Eu-doped polar orthorhombic Hf<sub>0.5</sub>Zr<sub>0.5</sub>O<sub>2</sub> (Pca2₁) with Eu on 6.25% of cation sites and charge-compensating vacancies on 1.56% of O sites (zero stress, one Hf<sub>15</sub>Zr<sub>15</sub>Eu<sub>2</sub>O<sub>63</sub> SQS supercell, coherent switching, oxygen moving across the cation planes, Pbcm pathway) was studied in PBEsol (remark: not checked against measurements), where its ferroelectric switching barrier equals 143.2 meV per formula unit, its relative energy of the reversed state (initial state = 0, dopants not redistributed) equals 3.9 meV per formula unit and its spontaneous polarization P<sub>s</sub> (half the switched charge along c) equals 66.1 μC/cm2.
Within LDA, wurtzite Al<sub>0.67</sub>Sc<sub>0.33</sub>N with 2.08% Zn and 2.08% Hf on the cation sublattice (unstressed, one Al<sub>30</sub>Sc<sub>16</sub>HfZnN<sub>48</sub> SQS, uniform polarity inversion across the flat-layer hexagonal state) (remark: not checked against measurements) is found to have a ferroelectric switching barrier of 37.7 meV per formula unit, a relative energy of the reversed state (initial state = 0, dopants not redistributed) of 5.9 meV per formula unit and a spontaneous polarization P<sub>s</sub> (half the switched charge along c) of 104.8 μC/cm2.
Within HSE06 on r²SCAN+rVV10 geometries, the wurtzite polymorph of GaN with As substituting for 2.08 of every 100 anions (mechanically free, Ga<sub>48</sub>N<sub>47</sub>As cell, homogeneous polarity inversion along the layered hexagonal pathway) (remark: not checked against measurements) is found to have a ferroelectric switching barrier of 491.1 meV per formula unit.
Within PBEsol, Nd-doped polar orthorhombic HfO<sub>2</sub> (Pca2₁) with Nd on 6.25% of cation sites and charge-compensating vacancies on 1.56% of O sites ((001) epitaxial film, biaxial strain of 0%, alloy modelled by one Hf<sub>30</sub>Nd<sub>2</sub>O<sub>63</sub> SQS, spatially uniform switching where the spacer layers turn polar and the polar layers turn into spacers) (remark: not checked against measurements) is found to have a ferroelectric switching barrier of 48.0 meV per formula unit, a relative energy of the reversed state (initial state = 0, dopants not redistributed) of 23.4 meV per formula unit and a spontaneous polarization P<sub>s</sub> (half the switched charge along c) of 48.2 μC/cm2.
the wurtzite polymorph of Al<sub>0.67</sub>Sc<sub>0.33</sub>N with P substituting for 2.08 of every 100 anions (0 GPa, one Al<sub>32</sub>Sc<sub>16</sub>PN<sub>47</sub> quasirandom supercell, lowest of the unconstrained ferroelectric switching paths found, 48 formula units) was studied in PBEsol (remark: not checked against measurements), where its ferroelectric switching barrier equals 55.2 meV per formula unit.
Within PBEsol, the polar Pca2₁ phase of ZrO<sub>2</sub> with 12.5 cat.% Ce ((001) film under -2% biaxial strain, one quasirandom Zr<sub>28</sub>Ce<sub>4</sub>O<sub>64</sub> supercell, lowest of the unconstrained polarization-reversal paths found, 32 f.u. reversed) (remark: not checked against measurements) is found to have a ferroelectric switching barrier of 15.1 meV per formula unit.
Within PBEsol, La- and Ta-codoped o-HfO<sub>2</sub> (Pca2₁), La at 6.25% and Ta at 6.25% of the cation sublattice ((001) thin film, in-plane biaxial strain 0%, one Hf<sub>28</sub>La<sub>2</sub>Ta<sub>2</sub>O<sub>64</sub> quasirandom supercell, homogeneous ferroelectric switching with the path passing through the tetragonal polymorph) (remark: not checked against measurements; the tetragonal structure is distorted) is found to have a ferroelectric switching barrier of 52.1 meV per formula unit, a relative energy of the reversed state (initial state = 0, dopants not redistributed) of -6.0 meV per formula unit and a spontaneous polarization P<sub>s</sub> (half the switched charge along c) of 51.8 μC/cm2.
Within r²SCAN, wurtzite Al<sub>0.75</sub>Sc<sub>0.25</sub>N with zirconium substituted on 6.25% of cation sites and a compensating cation-vacancy concentration of 2.08% of cation sites ((0001) film under -3% biaxial strain, one quasirandom Al<sub>32</sub>Sc<sub>12</sub>Zr<sub>3</sub>N<sub>48</sub> supercell, lowest of the unconstrained polarization-reversal paths found, 48 f.u. reversed) (remark: not checked against measurements) is found to have a ferroelectric switching barrier of 71.5 meV per formula unit.
polar orthorhombic (Pca21) ZrO2 with Ca on 6.25% of the cation sites and Nb on 12.5% of the cation sites (stress-free, one quasi-random Zr26Nb4Ca2O64 cell, uniform polarization reversal with the polar and spacer layers swapping roles) was studied in r²SCAN+rVV10 (remark: not checked against measurements), where its ferroelectric switching barrier equals 37.8 meV per formula unit, its relative energy of the reversed state (initial state = 0, dopants not redistributed) equals 4.9 meV per formula unit and its spontaneous polarization P<sub>s</sub> (half the switched charge along c) equals 52.3 μC/cm2.
Within HSE06 on r²SCAN+rVV10 geometries, the polar Pca2₁ phase of Hf<sub>0.5</sub>Zr<sub>0.5</sub>O<sub>2</sub> with 12.5 cat.% Ce ((001) thin film, in-plane biaxial strain 0%, one Hf<sub>14</sub>Zr<sub>14</sub>Ce<sub>4</sub>O<sub>64</sub> quasirandom supercell, homogeneous ferroelectric switching with the path passing through the tetragonal polymorph) (remark: not checked against measurements) is found to have a ferroelectric switching barrier of 41.2 meV per formula unit.
Within HSE06 on r²SCAN+rVV10 geometries, Mg-doped polar orthorhombic Hf<sub>0.5</sub>Zr<sub>0.5</sub>O<sub>2</sub> (Pca2₁) with Mg on 6.25% of cation sites and charge-compensating vacancies on 3.12% of O sites ((111) film under -2% biaxial strain, one quasirandom Hf<sub>15</sub>Zr<sub>15</sub>Mg<sub>2</sub>O<sub>62</sub> supercell, lowest of the unconstrained polarization-reversal paths found, 32 f.u. reversed) (remark: not checked against measurements) is found to have a ferroelectric switching barrier of 13.8 meV per formula unit.
wurtzite AlN with Be on 8.33% of the cation sites and Ti on 8.33% of the cation sites (stress-free, one quasi-random Al40Be4Ti4N48 cell, uniform polarization reversal through the layered hexagonal structure) was studied in PBEsol (remark: not checked against measurements), where its ferroelectric switching barrier equals 128.4 meV per formula unit, its relative energy of the reversed state (initial state = 0, dopants not redistributed) equals -2.3 meV per formula unit and its spontaneous polarization P<sub>s</sub> (half the switched charge along c) equals 130.3 μC/cm2.
Within r²SCAN, La- and W-codoped o-ZrO<sub>2</sub> (Pca2₁), La at 6.25% and W at 3.12% of the cation sublattice (0 GPa, one Zr<sub>29</sub>La<sub>2</sub>WO<sub>64</sub> quasirandom supercell, lowest of the unconstrained ferroelectric switching paths found, 32 formula units) (remark: not checked against measurements) is found to have a ferroelectric switching barrier of 11.4 meV per formula unit.
Within HSE06 on r²SCAN+rVV10 geometries, the polar Pca2₁ phase of Hf<sub>0.5</sub>Zr<sub>0.5</sub>O<sub>2</sub> with 6.25 cat.% Sn ((001) film under -2% biaxial strain, one quasirandom Hf<sub>15</sub>Zr<sub>15</sub>Sn<sub>2</sub>O<sub>64</sub> supercell, lowest of the unconstrained polarization-reversal paths found, 32 f.u. reversed) (remark: not checked against measurements; the path passes a structure below both polar states) is found to have a ferroelectric switching barrier of 34.2 meV per formula unit.
Within r²SCAN, polar orthorhombic (Pca21) HfO2 with Sc on 6.25% of the cation sites and compensating vacancies on 1.56% of the O sites ((001) film at -2% biaxial strain, one quasi-random Hf30Sc2O63 cell, uniform polarization reversal through the tetragonal structure) (remark: not checked against measurements) is found to have a ferroelectric switching barrier of 68.4 meV per formula unit, a relative energy of the reversed state (initial state = 0, dopants not redistributed) of 6.5 meV per formula unit and a spontaneous polarization P<sub>s</sub> (half the switched charge along c) of 54.7 μC/cm2.
Within HSE06 on r²SCAN+rVV10 geometries, wurtzite AlN with Zn on 16.7% of the cation sites and Si on 16.7% of the cation sites ((0001) film at +1% biaxial strain, one quasi-random Al32Zn8Si8N48 cell, lowest unconstrained path found for polarization reversal in 48 formula units) (remark: not checked against measurements) is found to have a ferroelectric switching barrier of 88.9 meV per formula unit.